{"compound": "ZnCd4S4Te", "space_group": "I-4", "method": "MACE-MPA-0 (machine-learned potential)", "bulk modulus [GPa]": 48}
{"compound": "RbTlBa2Cl6", "space_group": "R3", "method": "HSE06 hybrid DFT", "bulk modulus [GPa]": 17}
{"compound": "CoPtSi4", "space_group": "P4/mmm", "method": "DFT (PBEsol)", "bulk modulus [GPa]": 176}
{"compound": "In5Ga2P7", "space_group": "R3m", "method": "DFT (PBEsol)", "bulk modulus [GPa]": 70}